Simulation summary

* Al3PAs2 (space group #119), neutral interstitial H (H_i), 30-site supercell: mBEEF net spin moment of the cell 1.001 μB, largest spin moment on one atom 0.110 μB, median energy of the optical transitions 4.957 eV
* NaSrAs (space group F-43m), neutral Sr vacancy, 24-atom cell: DFT-PBEsol net spin moment of the cell 2 μB, largest spin moment on one atom 0.317 μB
* MgV2ZrO6 (space group #146), neutral interstitial F (F_i), 40-site supercell: DFT-PBEsol net spin moment of the cell 15 μB, largest spin moment on one atom 1.499 μB
* CsK2CoO2 (space group #139), Ba-for-Cs substitution (BaCs), substituted fraction x = 1/5: mBEEF (remark: doubtful) net spin moment of the cell 11 μB
* CsPH (space group #1), neutral H-site vacancy (VH) (3-fold site), 36-site supercell: vdW-DF2 net spin moment of the cell 1.003 μB, largest spin moment on one atom 0.217 μB
* wurtzite-stannite Cu2CdSiS4, Rh-for-Cu substitution (RhCu), substituted fraction x = 1/8: Hartree-Fock net spin moment of the cell 2 μB, largest spin moment on one atom 1.614 μB
* monoclinic barium carbonate (space group #11), neutral interstitial Cu (Cu_i), 40-site supercell: vdW-DF2 net spin moment of the cell 1 μB, largest spin moment on one atom 0.458 μB
* chalcopyrite zinc silicon arsenide, Ge-for-Zn substitution (GeZn), x_Ge = 6.25%: DFT-r2SCAN net spin moment of the cell 0.000 μB, largest spin moment on one atom 0.000 μB
* Sr3CoPtO6 (space group #167), In-for-Co substitution (InCo), substituted fraction x = 1/4: DFT-PBEsol net spin moment of the cell 8 μB, largest spin moment on one atom 2.332 μB
* FeCo3 (space group R-3m), neutral Fe vacancy, 36-atom cell: DFT-r2SCAN (remark: doubtful) net spin moment of the cell 72.11 μB
* Ag3Cu3P2S8 (space group #1), Hg-for-Cu substitution (HgCu) (site 2 of 3), substituted fraction x = 1/6: SCAN+rVV10 net spin moment of the cell 0.972 μB, largest spin moment on one atom 0.240 μB
* In3GaAl3N7 (space group Cm), neutral N interstitial, 42-atom cell: DFT-r2SCAN net spin moment of the cell 1 μB, largest spin moment on one atom 0.251 μB
* YSc4In3N8 (space group #10), neutral In-site vacancy (VIn) (site 2 of 2), 32-site supercell: DFT (LDA) (remark: doubtful: the moment doesn't fit the electron count, so bands are partly filled on this k-mesh) net spin moment of the cell 0.861 μB, largest spin moment on one atom 0.158 μB
* stannite Cu2HgGeS4 (space group I-42m), Pd substituting for Hg, 1 in 4: PBEsol+SOC (remark: doubtful: the moment doesn't fit the electron count, so bands are partly filled on this k-mesh) net spin moment of the cell 0.563 μB, largest spin moment on one atom 0.158 μB, largest orbital moment on one atom, in size 0.044 μB
* In2Ga3Al3N8 (space group #8), neutral N-site vacancy (VN) (site 4 of 8), 32-site supercell: r2SCAN+D4 (remark: doubtful: the moment doesn't fit the electron count, so bands are partly filled on this k-mesh) net spin moment of the cell 0.625 μB, largest spin moment on one atom 0.041 μB
* akimotoite (magnesium metasilicate) (space group #148), Y-for-Mg substitution (YMg), substituted fraction x = 1/8: rev-vdW-DF2 net spin moment of the cell 0.924 μB, largest spin moment on one atom 0.509 μB
* tetradymite (Bi2Te2S) (space group #166), Si-for-Bi substitution (SiBi), substituted fraction x = 1/14: r2SCAN+D3(BJ) net spin moment of the cell 1 μB, largest spin moment on one atom 0.274 μB
* CrRu2Co (space group #123), neutral interstitial B (B_i), 32-site supercell: DFT-PBEsol (remark: doubtful) net spin moment of the cell 0.000 μB
* CaMnF6 (space group #149), Bi-for-Ca substitution (BiCa), substituted fraction x = 1/6: DFT-PBEsol net spin moment of the cell 19 μB, largest spin moment on one atom 2.621 μB
* In3Ga5P6As2 (space group R3m), neutral In vacancy (site 2 of 3), 48-atom cell: DFT (LDA) (remark: doubtful) net spin moment of the cell 1 μB
* rock-salt tin selenide (space group #225), W-for-Sn substitution (WSn), substituted fraction x = 1/16: r2SCAN+rVV10 (remark: doubtful: the moment doesn't fit the electron count, so bands are partly filled on this k-mesh) net spin moment of the cell 3.185 μB, largest spin moment on one atom 2.047 μB
* rhombohedral KNbO3 (space group R3m), Co substituting for Nb, 1 in 7: r2SCAN+rVV10 net spin moment of the cell 4 μB, largest spin moment on one atom 2.545 μB
* rhombohedral lithium niobate (space group #161), Te-for-Nb substitution (TeNb), x_Te = 25%: WC (remark: doubtful) net spin moment of the cell 0.104 μB, largest spin moment on one atom 0.017 μB
* Li3H3N2 (space group Pm), neutral N interstitial, 32-atom cell: PBEsol+SOC net spin moment of the cell 1 μB, largest spin moment on one atom 0.344 μB, largest orbital moment on one atom, in size 0.000 μB